First-principles data

According to PBEsol on r2SCAN geometries, Li diffusion via vacancies in MoC (P-6m2) (on Mo's site, paired with a vacancy of Mo) (remark: the same calculation in r2SCAN missed its lab check) has a diffusion activation energy at constant vacancy concentration of 2.24 eV.